Calculated properties

compound & system & theory & distance from W to P (the 4 nearest P) [Å] & stretching force constant between W and P (the 4 nearest P) [eV/Å²] \\
\hline
zincblende BP & W$_\text{B}$, q = -1 & r2SCAN & 2.22 & 20.3 \\